Simulation summary

At the r²SCAN level, the Ta-Ru-Cu compound Ta3Ru4Cu [Pmmm, orthorhombic] shows a lattice parameter a of 3.230 Å, a b lattice parameter of 4.309 Å, a lattice parameter c of 8.632 Å, a density ρ of 13.97 g/cm3 and a nearest-neighbor distance averaged over all atoms of 2.624 Å.